Computed values

Crystal, Space group, System, Theory, Result
rammelsbergite (nickel diarsenide), -, "(100) surface plane, 9.3 Å film", GGA-PBE, density of states within about 0.2 eV of the Fermi energy 0.360 states/eV per atom
orthorhombic sodium bismuth sulfide, Fdd2, "(100) surface plane, 6.1 Å film", revPBE+D3(BJ), VBM depth below vacuum 4.76 eV